Calculated properties

amorphous SiO2 with 4.1 OH per nm², tricarbonyl(trimethylenemethane)ruthenium adsorbed on a full inhibitor layer of benzotriazole (bound by benzotriazole + OH* → C6H4N3* + H2O; 2.1 per nm²), less one molecule per cell,, 1.45 nm² cell, gas at 10 Pa / transition-state theory on rev-vdW-DF2//r2SCAN+rVV10 (remark: not checked against measurements; one patch of a glass that a learned potential made; the reference layer relaxed to a lower form; the slab has a lower form; with estimated vibrations) / log10 of the equilibrium fractional coverage by the intact molecule, ignoring reactions (250 °C): -8.1
amorphous Si₃N₄ with 4.3×10¹⁴ cm⁻² NH₂ and 4.3×10¹⁴ cm⁻² NH, HfCl4 adsorbed on a full inhibitor layer of butanoic acid (bound by nPrCOOH + NH2* → C4H7O2* + NH3; 4.3 per nm²), 1.16 nm² periodic slab, gas held at 10 Pa / transition-state theory on ωB97M-V//r2SCAN+rVV10 (remark: not checked against measurements; one patch of a glass that a learned potential made; the slab has a lower form; with estimated vibrations) / log10 of the equilibrium fractional coverage by the intact molecule, ignoring reactions (250 °C): -1.1
bare W(110), tetrakis(dimethylamido)hafnium adsorbed on a full inhibitor layer of pyrrole (bound by pyrrole → C4H4N* + ½ H2; 4.7 per nm²), less one molecule per cell,, 1.48 nm² cell, gas at 10 Pa / transition-state theory on optB88-vdW//r2SCAN+rVV10 (remark: not checked against measurements; with estimated vibrations) / log10 of the equilibrium fractional coverage by the intact molecule, ignoring reactions (250 °C): -3.4
OH-terminated amorphous Al₂O₃ (7.2 OH nm⁻²), isopropoxodimethylaluminium adsorbed on a full inhibitor layer of aniline (bound by aniline + OH* → C6H6N* + H2O; 4.5 per nm²), less one molecule per cell,, 1.11 nm² periodic slab, gas held at 10 Pa / transition-state theory on optB88-vdW//r2SCAN+rVV10 (remark: not checked against measurements; one patch of a glass that a learned potential made; the slab has a lower form; with estimated vibrations) / log10 of the equilibrium fractional coverage by the intact molecule, ignoring reactions (250 °C): -8.5